Computed values

crystal & symmetry & system & functional & remark & result \\
\hline
Si & Fd-3m & interstitial Li at the extrinsic stacking fault on (111), charge +1 & r2SCAN (VASP) & not checked against measurements & minimum segregation energy over sites in or beside the fault (negative for attraction) -0.136 eV \\
Ga-for-N substitution in a suspended h-BN monolayer & - & - & r2SCAN+rVV10 & depends on the cell's size; a lower bound, as the guest's own compounds aren't counted; not checked against measurements & E^f[D^0] at the B-rich limit, with solid Ga as the Ga reservoir 6.18 eV; E^f[D^0] at the N-rich limit, with solid Ga as the Ga reservoir 8.87 eV \\
monolayer SnS in the SnS-type structure & - & +4% in-plane biaxial strain, relaxed starting from a polar phase & r2SCAN+rVV10 & not checked against measurements & lattice period along the armchair axis 4.509 Å; lattice parameter in the zigzag direction 4.123 Å; separation of the two outermost atomic planes 2.87 Å; polar cation displacement along the armchair direction 0.554 Å; in-plane electric polarisation (P_2D) 365 pC/m; Z_eff per metal atom over its polar displacement 3.8 e \\
the reaction HCOOH* → COOH* + H* on Mo(110) precovered with 2.3 (Cp) per nm² & - & 1.75 nm² cell & rev-vdW-DF2 & this method missed its lab check on clean surfaces' barriers; any barrier to entering the layer is left out & ETS − E(gas-phase reactant) -1.32 eV \\
beta-Si3N4 & P6_3/m & B–B complex (BSi–BSi), charge -1, spin 1/2, about Cs symmetry, nucleus: N with 1 B at 1.59 Å and 2 Si at 1.73 Å, 2.65 Å from the atom with the most spin, mean of 2 alike & r2SCAN on HSE06 geometries & - & CQ(¹⁴N) -2.57 MHz; Voronoi spin population of the atom 0.020 electrons \\
single Ru atom on free-standing ML 1H-WSe2 with an in-plane Se divacancy, both vacancies in the top face at adjacent sites & - & adsorbed from above, 79-atom sheet supercell & r2SCAN+rVV10 & - & absolute HOMO level on the vacuum scale, atom side -4.89 eV; LUMO energy relative to the vacuum level on the atom's side -4.13 eV \\
Pd3Pb2Te2 & Pmmn & r²SCAN geometry, a < c < b setting & LAK & - & ρ₀λ product along a (constant mean free path approximation) 31.0 ×10⁻¹⁶ Ω m²; ρλ along the b axis at constant λ 28.3 ×10⁻¹⁶ Ω m²; resistivity–mean free path product for transport along c, constant-λ approximation 53.9 ×10⁻¹⁶ Ω m²; constant-mean-free-path ρλ (harmonic mean over the three principal axes) 34.8 ×10⁻¹⁶ Ω m² \\
the reaction Al(N(CH3)2)2* + TaBr5* → Al(N(CH3)2)2Br* + TaBr4* on Al-terminated Al3Ta(110) & - & - & RPBE//rev-vdW-DF2 & only an estimate, as no saddle converged; further bonds break past the saddle & barrier height from the separately adsorbed reactants 0.38 eV \\
YRh2 & Fd-3m & r2SCAN structure & r2SCAN+SOC + Boltzmann transport with a constant relaxation time & the same calculation in r2SCAN missed its lab check on Hall coefficients for a constant mean free path & ordinary low-field Hall coefficient RH at 295 K (negative for electrons) 1.43 ×10⁻¹⁰ m³/C \\
disordered RuO2 layer on Ru(0001), with 3.8 OH per nm² (a model of ruthenium's native oxide) versus amorphous SiO2 with 4.1 OH per nm² & - & initial uptake of WF6 with no inhibitor, at 10 Pa precursor & transition-state theory on rev-vdW-DF2//r2SCAN+rVV10 (no better than guessing on published processes) & this method missed its lab check on sticking probabilities; first steps on ideal surfaces, not a film's selectivity; one patch of a glass that a learned potential made; the limits are for a further step that takes 1 s or no time; the slab has a lower form; this approach missed its lab check on selectivity; uptake on oxidised Ru may be too low & lower end of the estimated range of log10 of the oxidised Ru versus SiO2 uptake-rate ratio at 250 °C 2.9; lower end of the estimated range of log10 of the oxidised Ru versus SiO2 uptake-rate ratio at 400 °C 2.2; lower end of the estimated range of log10 of the oxidised Ru versus SiO2 uptake-rate ratio at 550 °C 2.0; upper limit of log10 of the uptake rate on oxidized Ru over that on SiO2 at 250 °C 5.3; upper limit of log10 of the uptake rate on oxidized Ru over that on SiO2 at 400 °C 4.3; upper limit of log10 of the uptake rate on oxidized Ru over that on SiO2 at 550 °C 3.7 \\
Hf0.5Zr0.5O2:Ti (6.25 cat%) in the monoclinic P21/c phase & - & lattice-matched to the polar phase's (111) plane under +3% biaxial strain, own minimum-energy orientation, cation disorder from a single Hf15Zr15Ti2O64 SQS & DFT-r2SCAN & not checked against measurements & minimum pseudocubic lattice parameter 4.976 Å; intermediate-length cell edge in the pseudocubic setting 5.158 Å; longest edge of the pseudocubic cell 5.328 Å \\
second intermediate in the aqueous cleavage of the Ge-Sn bond of GeF3-SnH3 (a cluster model of GeSn) by F⁻ & - & 3 further explicit waters, etchant at 1 mol/L, associative path; at this point: adduct & B3LYP-D4/C-PCM & - & length of the Ge–Sn bond to the leaving group 2.635 Å; internuclear separation R(Ge–O) of the new bond 2.206 Å; angle of the new bond relative to the bond to the leaving group 91 degrees \\
freestanding Hf0.5Zr0.5O2 membrane with (100) faces and 6 cation layers, derived from the monoclinic P21/c polymorph & - & Hf/Zr alternating plane by plane, after adsorption of 1 HCl per side per 27 Å² cell & r2SCAN+rVV10 & not checked against measurements; sensitive to the arrangement of H & average cation–OH bond length for OH coordinated to 2 cations on the lower-vacuum-level face 2.09 Å; ⟨q_Bader⟩ for OH coordinated by 2 cations on the lower-E_vac surface -0.65 e \\
low-density non-crystalline InGaZnO4 (mass density 4.75 g/cm³) & - & O atom (bonded to 1 In, 1 Ga and 1 Zn; 3.39 Å from the defect) at an O vacancy holding one H (charge +1; as H on metal; the missing O was bonded to 2 Ga and 1 Zn; nearest metals Zn at 2.0 Å, Ga at 2.5 Å, Ga at 3.3 Å, In at 3.6 Å and In at 3.7 Å) & HSE06 on r2SCAN geometries & such values missed their lab check; a learned potential made the glass; includes a lasting rearrangement of the glass & ¹⁷O QCC (C_Q) 5.96 MHz \\
aqueous-phase scission of the germanium–oxygen bond in GeCl2(OH)-OGeH3 (a molecular model for GeO2) by HF & - & associative pathway, 3 additional explicit waters, etchant concentration 1 mol/L & r2SCAN-D4/SMD//B3LYP-D4 & this method missed its lab check & free energy of the pre-reaction complex with respect to the isolated reactants at 25 °C 14.1 kJ mol⁻¹; G_rel of the 1st TS (Ge–F formation with 2-fold H transfer, 25 °C, separated reactants as reference) 26.7 kJ mol⁻¹; ΔG(INT1, adduct) at 25 °C relative to separated reactants 8.5 kJ mol⁻¹; ΔG‡(TS2, H transfer) measured from the separated reactants at 25 °C 11.7 kJ mol⁻¹; Gibbs free energy of the second intermediate (adduct) relative to the separated reactants at 25 °C 17.4 kJ mol⁻¹; ΔGPC relative to isolated reactants (T = 25 °C) 7.6 kJ mol⁻¹ \\
the reaction Al(C2H5)* + H* → Al* + C2H6* on γ-TiAl(110) & - & - & non-spin-polarized r2SCAN+rVV10//rev-vdW-DF2 & the same calculation in rev-vdW-DF2 missed its lab check; these minima needn't be the lowest & forward energy barrier measured from the nearest reactant-side minimum along the reaction path 1.633 eV; ETS − E(local minimum just after the TS) 1.153 eV \\
α-quartz SiO2 & - & Ge–H complex (Ge_Si–H_i), charge state -1 & DFT-r2SCAN & - & Q_Si (Bader, single atom at r = 3.3 Å from the defect centre) 3.24 e; mean Bader charge per atom for 2 O atoms lying 3.5 Å from the defect center -1.63 e; Q_O (Bader, single atom at r = 3.7 Å from the defect centre) -1.64 e; Q_O (Bader, single atom at r = 3.8 Å from the defect centre) -1.64 e; Q_O (Bader, single atom at r = 4.2 Å from the defect centre) -1.65 e; Q_O (Bader, single atom at r = 4.3 Å from the defect centre) -1.63 e \\
wurtzite GaN & P63mc & Ge on Ga's site next to O on N's site, charge 0, atom: Ge with 3 N at 1.99 to 2.00 Å, part of the defect & HSE06 ΔSCF on r2SCAN geometries & such values missed their lab check & Ge 2p XPS chemical shift vs. Ge on the Ga site (q = +1) -1.99 eV \\
zinc-blende AlP & F-43m & Ge on Al's site, charge +1, no free-carrier scattering, 1e20 defects/cm³, 300 K, relaxation-time approximation & PBEsol (partly with r2SCAN force constants) + T-matrix and Boltzmann transport & the same calculation in r2SCAN missed its lab check on dopants that give free carriers; the defect's scattering is probably a little low & vibrational frequency below which modes carry 50% of the phonon heat flux 2.3 THz; phonon mean free path ℓ at which the normalised accumulated κ is 50% 230 nm \\
isolated neutral Zn–Zr atom pair & - & lowest-energy state found, classical scattering from the repulsive branch, Zn incident on Zr at rest, as a function of laboratory energy & scalar-relativistic r2SCAN & not checked against measurements & nuclear contribution to the stopping cross section at 172 eV 342 eV Å²; nuclear contribution to the stopping cross section at 515 eV 629 eV Å²; nuclear contribution to the stopping cross section at 1717 eV 1170 eV Å²; nuclear contribution to the stopping cross section at 5150 eV 1870 eV Å² \\
the reaction CHCHC* → CHCC* + H* on N-terminated ε-TaN(10-11) & - & - & optB88-vdW//rev-vdW-DF2 & not checked against measurements & ΔE_rxn (species adsorbed separately) -0.45 eV \\
adsorbate-free Si(001)-(2×1) & - & reaction SiH2Cl2(g) → SiHCl2* + H* (dissociative adsorption) at neighbouring atoms of two dimers in one row (bare Ge and bare Ge), 2.36 nm² simulation cell & RPBE//r2SCAN+rVV10 & not checked against measurements & adsorption energy before reaction (negative if bound) 0.19 eV \\
C & Fd-3m & Cd on C's site, in its lowest form at each charge & DD-r2SCAN & - & isotropic elastic dipole in charge state +1 with the Fermi level at the VBM (positive for lattice expansion) 43.5 eV \\
gaseous [ZnH(NMe2)]2 & - & - & PBE0-D3(BJ) & - & d_Zn-H (central atom-ligand bond) 1.536 Å; d_Zn-N (central atom-ligand bond) 2.026 Å; intrinsic atomic orbital charge on the central Zn 1.21 e; q(Zn) of the central atom from Bader analysis 0.93 e; central atom–central atom distance 2.867 Å \\